DFT results

With r2SCAN+rVV10, we obtain for GeRuSe [Pmn21] a modulus of elasticity in shear of 100 GPa and a Young's modulus of elasticity of 244 GPa.